Compound	Space group	Theory	Remark	Magnetization M [μB/atom]
Pt₅Li₄O₁₂	#10	r2SCAN	-	0.0
TaCoSr₂O₆	#225	r²SCAN+U	-	0.0
Ta₃SeI₇	#156	r²SCAN+D3	-	0.0
ordered Ga₀.₆Al₀.₄As	#44	r2SCAN	-	0.0
VPO₄·H₂O	#15	r2SCAN	-	0.2
Cu3FeS4	I-42m	PBE	-	0.4
VRbF₃	#194	HSE06	-	0.0
Li2CuMn3O8	Cm	r2SCAN	the magnetic order is undecided	0.6